First-principles data

Within r²SCAN+rVV10, a t-Hf₀.₅Zr₀.₅O₂ (112) slab in vacuum (P42/nmc, 8 cation layers) (indexed on a 3.6 × 3.6 × 5.2 Å cell, Hf and Zr in alternate planes, at -1.5% biaxial strain, bare) (remark: not checked against measurements; the k-mesh can miss a band edge) is found to have an electron affinity (EA) from the bulk conduction band minimum, higher-vacuum-level face of 2.42 eV and a depth of the bulk conduction band minimum below vacuum on the lower-vacuum-level side of 2.36 eV.
Within one-shot HSE06 on r²SCAN+rVV10 orbitals and geometries, a free-standing (001) film of 6 cation layers cut from monoclinic (P21/c) HfO2 (with 1 H2O taken up on each face per 26 Å² cell) (remark: not checked against measurements; sensitive to the arrangement of H; the k-mesh can miss a band edge) is found to have an electron affinity measured from the bulk E_C to the mean of the two surface vacuum levels of 2.09 eV.
Within one-shot HSE06 on r²SCAN+rVV10 orbitals and geometries, a free-standing ZrO₂ slab (parent phase: polar orthorhombic Pca21, orientation: (010), cation layers: 6) (polar axis c, with 2 × (O added as a peroxide) on each face per 27 Å² cell) (remark: not checked against measurements; the k-mesh can miss a band edge) is found to have an electron affinity measured from the bulk E_C to the mean of the two surface vacuum levels of 4.45 eV.
an isolated slab of 7 cation layers cleaved from bulk rutile SnO₂ (P42/mnm) along the (101) plane (bare) was studied in one-shot HSE06 on r²SCAN+rVV10 orbitals and geometries (remark: not checked against measurements; a one-shot gap may be too wide; the k-mesh can miss a band edge), where its mean of the top- and bottom-surface EAs equals 6.00 eV and its calculated energy gap (counting any surface states) equals 2.39 eV.
a wurtzite ZnO (112̄0) slab model (space group P63mc, 10 cation layers, no substrate) (with 1 × (O added as a peroxide) on each face per 29 Å² cell) was studied in one-shot HSE06 on r²SCAN+rVV10 orbitals and geometries (remark: not checked against measurements; the k-mesh can miss a band edge), where its electron affinity measured from the bulk E_C to the mean of the two surface vacuum levels equals 5.17 eV.
Within r²SCAN+rVV10, a free-standing (001) film of 6 cation layers cut from anatase (I41/amd) TiO2 (at +2% biaxial strain, bare) (remark: not checked against measurements; the k-mesh can miss a band edge) is found to have an electron affinity measured from the bulk E_C to the mean of the two surface vacuum levels of 4.72 eV.